First-principles data

(001)-oriented Ti2NbO5 surface in C2/m
functional: DFT-r2SCAN
electron work function: 4.10 eV

(10-2)-oriented Ni3RhGe4 surface in P21/m, ISPIN = 1
functional: RPBE
electron work function: 4.62 eV